Simulation summary

## amorphous O0.6667Hf0.1667Si0.1667, oxygen interstitial (O_i), mean over sites
HSE06 hybrid DFT results
remark: this method failed its lab check; a learned potential made the glass
E(+/0) - E_VBM: 1.12 eV
E_CBM - E(+/0): 4.82 eV
E(0/−) - E_VBM: 2.27 eV
E_CBM - E(0/−): 3.67 eV
E(−/2−) - E_VBM: 2.06 eV
E_CBM - E(−/2−): 3.88 eV